Computed values

Crystal & Space group & System & Method & Remark & Single-atom (Einstein) wavenumber (stiffest axis, with all other atoms held) [cm-1] & Single-atom (Einstein) wavenumber (middle axis, with all other atoms held) [cm-1] & Single-atom (Einstein) wavenumber (softest axis, with all other atoms held) [cm-1] \\
\hline
rutile SnO2 & P42/mnm & N on O's site next to N on O's site, charge +2, C1 symmetry, atom: the other of the defect's two N, with 1 N and 2 Sn as neighbours & DFT-r2SCAN & - & 944 & 527 & 377 \\
β-Ga2O3 & No. 12 & Be_Ga–S_O, charge -1, at a 4-fold site of Ga and a 3-fold site of O, Cs symmetry, atom: the defect's Be, with 3 O and 1 S as neighbours & DFT-r2SCAN & - & 707 & 621 & 531 \\
zinc-blende SiGe & F-43m & P on Si's site next to interstitial F, an ordered alloy, charge 0, Cs symmetry, atom: the defect's P, with 4 Ge and 1 F as neighbours & DFT-r2SCAN & - & 341 & 309 & 308 \\
GaP & - & Si_Ga–H_i, charge 0, C3v symmetry, atom: the defect's Si, with 1 H and 4 P as neighbours & DFT-r2SCAN & - & 394 & 394 & 366 \\
wurtzite ZnO & P63mc & Li on Zn's site next to Si on Zn's site, charge +1, Cs symmetry, atom: the defect's Li, with 4 O as neighbours & DFT-r2SCAN & further local modes may be missing & 481 & 457 & 338 \\
C & No. 227 & O_C–O_C, charge +1, Cs symmetry, atom: the defect's O with the longer distance to its nearest C, with 3 C as neighbours & DFT-r2SCAN & - & 722 & 714 & 636 \\
AlN & - & Zr_Al–N_i, charge 0, Cs symmetry, atom: the defect's N, with 1 N, 2 Al and 1 Zr as neighbours & DFT-r2SCAN & - & 913 & 558 & 526 \\
4H-SiC & P63mc & B on Si's site next to interstitial O, 4H polytype, charge 0, C1 but nearly Cs symmetry, atom: the defect's B, with 1 O and 2 C as neighbours & DFT-r2SCAN & - & 1007 & 838 & 570 \\